Computed values

DFT (PBEsol) gives SrMg3Cu (P21/m) a bulk modulus of 34 GPa.
mBEEF gives Y2TaPt4Ge3 (No. 21) a density of states within about 0.4 eV of the Fermi level of 0.533 states/eV per atom.
HISS predicts that neutral antisite germanium on the platinum sublattice in a sheet of Ge2PtS2Te2 (35-atom host supercell) has an electron affinity of 5.15 eV.
r2SCAN-L predicts that a neutral Ta vacancy in Ta2Pd (Fmmm) (27-atom cell) has a density of states within about 0.4 eV of the Fermi level of 0.783 states/eV per atom.